r²SCAN run on Pt5SiSb2(211) surface [I4/mcm, No. 140] finished: work function = 4.81 eV
r²SCAN run on RhCoGe [Pnma, No. 62] finished: volume = 13.0 Å³/atom
r²SCAN run on V2Ca2SrO8 [R-3, No. 148] finished: magnetic moment = 0.00 μB/atom
r2SCAN+rVV10 run on Y6Lu2N7 [Fm-3m, No. 225] finished: formation energy = -1.90 eV/atom